- NV⁻ in 3C-SiC with cap Ge and back Sn at (+1, +0.5, 0)% strain: VASP (PBE) D 1377 MHz, rhombic fine-structure parameter E 125 MHz, C-13 Fermi contact constant A$_{FC}$ at C1 57.3 MHz, anisotropic hyperfine constant b of ¹³C at C1 22.9 MHz
- TbNiCd (Cmcm): r2SCAN (remark: 4f moments left out) magnetic moment per atom 0.00 μB/atom
- ThCBr (C2/m): r2SCAN+D4 mass density 7.54 g/cm3, formation energy with respect to competing phases -82 meV per atom, D(E$_{F}$) 0.39 per eV per atom
- Ca3(BO3)2 (R-3c): r2SCAN (on a learned potential's structures, which DFT didn't relax again where its forces were small, with any size correction from that potential's own relaxations) migration energy of interstitial copper 0.63 eV
- solid solution of 45 mol% GaAs in AlAs, Be-doped at a level of 10^19.55 cm⁻³, after growth at 700 °C with anion share 0.7: VASP (PBEsol with hybrid band edges) base-10 logarithm of the hole concentration per cm³ 19.13, log10(compensating charge concentration [cm^-3]) 18.9, log₁₀ of the solute saturation concentration in cm⁻³ 19.62, chemical potential excess over saturation -0.00966 eV
- TlBiO2(NO3)2 (Pba2): r2SCAN+rVV10 theoretical band gap 1.54 eV
- K3MoO4(OH) (Cc): r2SCAN volume 16.7 Å3/atom
- VMo (P4/nmm): PBE formation energy from the elements -0.10 eV atom⁻¹